Calculated properties

Within HSE06 hybrid DFT, a neutral vacancy on the Ca sublattice in Ga2Ni2Ca (space group I4/mmm) (supercell size: 25 atoms, reference: pure elements) (remark: doubtful: it includes the strain energy of another functional's geometry) is found to have a formation enthalpy of 3.30 eV.
In2GeTe (space group I-42d) was studied in HSE06 hybrid DFT, where its calculated maximum gap around the Fermi energy equals 0.403 eV and its calculated HOMO-LUMO energy gap ΔEHL equals 0.403 eV.